DFT results

[RPBE+D3] (0001)-oriented phenacite-type germanium nitride surface, film 7.7 angstroms in thickness (remark: doubtful: it includes the strain energy of another functional's geometry): surface energy per unit area = 2.1 J/m²
[PET-MAD-S 1.6+D3(BJ) (machine-learned potential)] (11-20)-oriented GaAlAs2 surface (space group P3m1), film 6.0 angstroms in thickness: surface energy per unit area = 0.9 J/m²
[r2SCAN meta-GGA] (11-20)-oriented copper indium oxide surface (space group P3m1), film 7.0 angstroms in thickness: surface energy per unit area = 0.7 J/m²
[DFT (PBEsol)] (110)-oriented L10 PdAu surface, film 6.0 angstroms in thickness: surface energy per unit area = 1.6 J/m²
[DFT-LDA] (110)-oriented γ-titanium aluminide surface (space group P4/mmm), film 10.0 angstroms in thickness (remark: doubtful: it includes the strain energy of another functional's geometry): surface energy per unit area = 1.9 J/m²
[WC] CdGeN2 (space group P3m1), (11-20) surface, 6.6 Å film (remark: doubtful: it includes the strain energy of another functional's geometry): surface energy per unit area = 0.8 J/m²
[SevenNet-0 (machine-learned potential)] (110)-oriented LaSO surface (space group Cmce), film 10.7 angstroms in thickness: surface energy per unit area = 0.7 J/m²
[SevenNet-l3i5 (machine-learned potential)] (001)-oriented GeSiO4 surface (space group P21/c), film 4.7 angstroms in thickness: surface energy per unit area = 0.7 J/m²
[PET-OMat-S (machine-learned potential)] Ge2Sb2Te5 (space group P-1), (100) surface, 10.2 Å film: surface energy per unit area = 0.1 J/m²
[TPSS] (110)-oriented tetragonal lithium indium oxide surface, film 7.7 angstroms in thickness (remark: doubtful: it includes the strain energy of another functional's geometry): surface energy per unit area = 1.5 J/m²
[DFT (PBE)] rock-salt SrS (space group Fm-3m), (110) surface, 6.4 Å film: surface energy per unit area = 0.9 J/m²
[LAK] (11-20)-oriented Pb3S2Se surface (space group P-3m1), film 8.4 angstroms in thickness (remark: doubtful: it includes the strain energy of another functional's geometry): surface energy per unit area = 0.2 J/m²
[PET-OMat-S (machine-learned potential)] (0001)-oriented D019 Fe3Ge surface (space group P63/mmc), film 4.2 angstroms in thickness: surface energy per unit area = 1.6 J/m²
[optB88-vdW] MgZrRuIn (space group P4mm), (110) surface, 11.6 Å film (remark: doubtful: it includes the strain energy of another functional's geometry): surface energy per unit area = 1.5 J/m²
[DFT (PBEsol)] (100)-oriented PdPb2Sn2 surface (space group P2/c), film 6.0 angstroms in thickness (remark: doubtful: it includes the strain energy of another functional's geometry): surface energy per unit area = 0.3 J/m²
[PET-MAD-S 1.6 (machine-learned potential)] (100)-oriented Sc2InN3 surface (space group C2/m), film 4.8 angstroms in thickness: surface energy per unit area = 2.6 J/m²